Simulation summary

When isolated Al(ads) on biaxially strained Ru(0001) (ε = −3%, compressive) is calculated with transition-state theory on PBEsol with r2SCAN+rVV10's prefactor (remark: not checked against measurements; only a scale, as the barrier is under 3 kT), the single-path hopping rate in the most favourable direction at 250 °C is 1.9e+11 s⁻¹ and the single-path hopping rate in the most favourable direction at 400 °C is 3.6e+11 s⁻¹.
When interstitial oxygen near the interface between amorphous HfO2 and the underlying amorphous InGaZnO4 (d = 4.5 Å from interface 2 into a-InGaZnO4, bonding: 2 O (q = +2), 1 In + 2 Zn (q = -2)) is calculated with HISS (remark: one site in one model; the defect moves or rebonds away from this site; not converged with the cell's size; its depth differs with its charge; the same calculation in HSE06 missed its lab check), the (0/-2) charge transition level above the VBM of amorphous InGaZnO4 is 2.30 eV.